Computed values

We ran r2SCAN with independent particles and r2SCAN's gap, where absorption reaches 1 per μm on CsAg2HS2 (P3m1) and found that its photon energy at α = 1 × 10⁴ cm⁻¹ is 0.79 eV.
When TiCaN₂ (P4/nmm) is calculated with r2SCAN+rVV10 with independent particles and HSE06's gap, where absorption reaches 1 per μm, the photon energy at α = 1 × 10⁴ cm⁻¹ is 1.93 eV.
We ran r2SCAN with independent particles and HSE06's gap, where absorption reaches 1 per μm on Mo₂Sb₃BO₁₂ (C2/c) (remark: by direct transitions alone, 0.09 eV above the indirect gap) and found that its photon energy at α = 1 × 10⁴ cm⁻¹ is 3.58 eV.
We ran an independent-particle absorption spectrum (r2SCAN, shifted to HSE06's gap) on Cs2S2O7 (C2) (remark: by direct transitions alone, 1.28 eV above the indirect gap) and found that its photon energy at α = 1 × 10⁴ cm⁻¹ is 8.15 eV.